{"compound": "MgZnCd2Te4", "space_group": "Cm", "system": "-1.5% (010) biaxial strain", "method": "PBEsol", "lowest optical-branch frequency at the BZ center (negative for an imaginary mode) [cm^-1]": 28.42}
{"compound": "HfAg5", "space_group": "P4/mmm", "system": "+2% biaxial strain in the (001) plane", "method": "MACE-MPA-0 (machine-learned potential)", "atomic volume [Å³/atom]": 18.7}
{"compound": "Cs3KI4", "space_group": "Cmmm", "method": "WC", "atomic volume [Å³/atom]": 53.1}
{"compound": "La2Y2O4TeSe", "space_group": "Amm2", "method": "TM", "electron band mass [mₑ]": 5.24}
{"compound": "Pb3SrNb2O9", "space_group": "P-3m1", "method": "r2SCAN", "atomic volume [Å³/atom]": 15.9}
{"compound": "Fr2NaScBr2Cl4", "space_group": "I4/mmm", "method": "PET-MAD-S 1.6 (machine-learned potential)", "remark": "without LO-TO splitting", "highest-frequency Γ mode without LO–TO splitting [cm^-1]": 275}
{"compound": "W2IrRu", "space_group": "Cmmm", "method": "r2SCAN", "bulk modulus B [GPa]": 343}
{"compound": "ZrSc", "space_group": "Pbcm", "system": "m/n superlattice, m = 2, n = 2", "method": "r2SCAN", "atomic volume [Å³/atom]": 24.0}
{"compound": "IrNiSi2", "space_group": "Pmc2_1", "method": "PBEsol", "heat of formation [eV/atom]": -0.66}
{"compound": "Hg7SeTe6", "space_group": "R3m", "method": "r2SCAN", "remark": "metallic, and in good metals electrons carry most of the heat; the lattice part leaves out scattering by electrons, so may be too high", "lowest optical-branch frequency at the BZ center (negative for an imaginary mode) [cm^-1]": 12.79, "Tr(κ_L)/3 at 300 K [W/m·K]": 0.680, "300 K lattice thermal conductivity (LTC) transverse to the c axis [W/m·K]": 0.629, "κ_L along the c axis at 300 K [W/m·K]": 0.784, "average κ_L at 300 K (isotopically pure) [W/m·K]": 0.681}
{"compound": "SrMg2InSn", "space_group": "I4mm", "method": "PET-OMAD-S (machine-learned potential)", "lowest optical-branch frequency at the BZ center (negative for an imaginary mode) [cm^-1]": 64.49}
{"compound": "CdHgZn5S7", "space_group": "R3m", "method": "LDA", "remark": "doubtful: it includes the strain energy of another functional's geometry", "heat of formation [eV/atom]": -0.73}